{"formula": "an O vacancy near the interface of nitrided SiO2 on the polar faces of 4H-SiC", "case": "5.4 Å into the amorphous SiO2 from interface 2, the C face, (000-1), of 4H-SiC against nitrided SiO2, at a site bonded to 2 Si", "xc": "DFT-HSE06", "remark": "one site in one model; a lower state of another sort isn't counted; not converged with the cell's size; this method missed its lab check", "+2/0 CTL referenced to the 4H-SiC VBM [eV]": 0.74, "EC − E(+2/0) for 4H-SiC [eV]": 2.40, "(+2/0) charge transition level above the VBM of amorphous SiO₂ [eV]": 3.05, "(+2/0) charge transition level below the CBM of amorphous SiO₂ [eV]": 4.42}